- SiH2 adsorbed on hydroxylated monoclinic HfO2(-111) with 2.3 × 10¹⁴ terminal and 2.3 × 10¹⁴ bridging OH per cm², undissociated, 0.76 molecules/nm²: rev-vdW-DF2//r2SCAN+rVV10 (remark: not checked against measurements) energy of adsorption, negative when adsorption is favorable -2.33 eV
- amorphous 1:1:4 indium-gallium-zinc oxide, O atom (neighbours Zn at 1.93 Å (which has 4 O), Zn at 1.95 Å (4 O), Zn at 1.95 Å (4 O), Zn at 2.31 Å (5 O); 2.36 Å from the defect) with the most spin in its sphere at interstitial H (charge 0; as H on metal; nearest metals Zn at 1.8 Å, Zn at 2.0 Å, In at 2.4 Å, Zn at 2.6 Å and In at 3.0 Å): HSE06 on r2SCAN geometries (remark: a learned potential made the glass; the structure isn't a minimum in HSE06; this form is never the stable one in HSE06) one-third of the trace of the ¹⁷O hyperfine tensor -27.0 MHz, ¹⁷O hyperfine principal value (smallest in magnitude) 16.0 MHz, principal ¹⁷O HFCC (middle in magnitude) 16.0 MHz, largest-magnitude ¹⁷O A-tensor principal component -115 MHz
- Ta (space group Im-3m), exchange of a solute Ag atom with a neighboring Ta vacancy, hop length 2.86 Å, hop vector (0.5, 0.5, 0.5) in units of the lattice vectors a, b, c: PBEsol (remark: not checked against measurements) activation barrier for the jump 0.94 eV
- amorphous SiO2 surface bearing 4.1 OH groups per nm², tetrakis(dimethylamido)titanium adsorbed on a full inhibitor layer of acetic acid (bound by AcOH + OH* → C2H3O2* + H2O; 3.4 per nm²), 1.45 nm² supercell, gas pressure 10 Pa: transition-state theory on r2SCAN+rVV10 (remark: not checked against measurements; one patch of a glass that a learned potential made; the slab has a lower form; with estimated vibrations) common logarithm of the fraction of sites occupied by the intact molecule at equilibrium at 250 °C, disregarding reactions -8.7